First-principles data

| Formula | Case | Method | Remark | Initial-state contribution to the O 1s binding energy shift from the average over O atoms in the defect-free film [eV] | Initial-state O 1s core-level shift (CLS) from the same atom's binding energy in the pristine structure [eV] |
|---|---|---|---|---|---|
| a-InGaZnO4 at a low density of 5.53 g/cm³ | O atom (bonded to 2 In, 1 Ga and 1 Zn; 3.44 Å from the defect) at interstitial H (charge +1; as a hydroxyl; nearest metals Zn at 2.3 Å, Ga at 2.4 Å, Zn at 2.8 Å, Zn at 2.9 Å and Zn at 3.1 Å) | r²SCAN | not checked against measurements; a learned potential made the glass; without the cell's charged background, about 0.2 eV higher per unit of positive charge; with the core hole its sign may differ | 0.13 | 0.32 |
| In-Ga-O in the amorphous phase (In:Ga at. ratio 3:1) | O atom (bonded to 4 In; 3.52 Å from the defect) at an O vacancy holding two H (charge 0; as two H on metals; the missing O was bonded to 3 In; nearest metals In at 1.9 Å, In at 2.1 Å, In at 2.1 Å, In at 3.7 Å and In at 3.7 Å) | r²SCAN | not checked against measurements; a learned potential made the glass; with the core hole its sign may differ | 0.17 | 0.03 |
| In2O3 in the amorphous state | O atom (bonded to 3 In; 2.70 Å from the defect) at interstitial H (charge -1; as H on metal; nearest metals In at 1.8 Å, In at 2.0 Å, In at 2.2 Å, In at 3.0 Å and In at 3.4 Å) | r²SCAN | not checked against measurements; a learned potential made the glass; usually not the lowest form at this charge; includes a lasting rearrangement of the glass; without the cell's charged background, about 0.2 eV higher per unit of positive charge; with the core hole its sign may differ | -0.38 | -0.31 |
| non-crystalline In–Ga–Zn oxide with [In]:[Ga]:[Zn] = 5:1:6 | O atom (bonded to 1 In, 1 Ga and 1 Zn; 2.95 Å from the defect) at an O vacancy (charge +2; the missing O was bonded to 2 In and 2 Zn; nearest metals In at 2.5 Å, Zn at 2.6 Å, Zn at 2.6 Å, Zn at 2.6 Å and In at 2.7 Å) | r²SCAN | not checked against measurements; a learned potential made the glass; without the cell's charged background, about 0.2 eV higher per unit of positive charge; with the core hole its sign may differ | 0.19 | 0.28 |
| In-Zn-O in the amorphous phase (In:Zn at. ratio 1:3) | O atom (bonded to 1 In and 3 Zn; 3.77 Å from the defect) at an O vacancy holding one H (charge -1; as H on metal; the missing O was bonded to 1 In and 3 Zn; nearest metals Zn at 1.5 Å, Zn at 1.8 Å, In at 2.0 Å, Zn at 2.5 Å and Zn at 3.1 Å) | r²SCAN | not checked against measurements; a learned potential made the glass; it may ionize in a larger cell; metals trap two of the electrons, and in HSE06 such forms are almost never as stable as charge +1; without the cell's charged background, about 0.2 eV higher per unit of positive charge; with the core hole its sign may differ | -0.16 | -0.15 |
| non-crystalline In–Ga–Zn oxide with [In]:[Ga]:[Zn] = 4:1:1 | O atom (bonded to 3 In and 1 Zn; 3.18 Å from the defect) at an O vacancy holding one H (charge +1; as H on metal; the missing O was bonded to 4 In; nearest metals In at 2.0 Å, In at 2.3 Å, In at 2.6 Å, In at 2.6 Å and In at 3.5 Å) | r²SCAN | not checked against measurements; a learned potential made the glass; without the cell's charged background, about 0.2 eV higher per unit of positive charge; with the core hole its sign may differ | 0.23 | 0.10 |
| Ga-Zn-O in the amorphous phase (Ga:Zn at. ratio 1:1) | O atom (bonded to 1 Ga and 2 Zn; to 2 Ga and 1 Zn without the defect; 1.66 Å from the defect) at an O vacancy (charge +2; the missing O was bonded to 1 Ga and 2 Zn; nearest metals Ga at 1.8 Å, Zn at 2.1 Å, Zn at 2.2 Å, Ga at 3.2 Å and Zn at 3.5 Å) | r²SCAN | not checked against measurements; a learned potential made the glass; without the cell's charged background, about 0.2 eV higher per unit of positive charge; with the core hole its sign may differ | 0.20 | -0.26 |
| In-Zn-O in the amorphous phase (In:Zn at. ratio 5:1) | O atom (bonded to 4 In; 2.27 Å from the defect) at an O vacancy holding two H (charge +2; as one H on metal and a hydroxyl; the missing O was bonded to 4 In and 1 Zn; nearest metals Zn at 2.0 Å, In at 2.3 Å, In at 2.6 Å, In at 2.7 Å and In at 2.8 Å) | r²SCAN | not checked against measurements; a learned potential made the glass; without the cell's charged background, about 0.2 eV higher per unit of positive charge; with the core hole its sign may differ | 0.51 | 0.18 |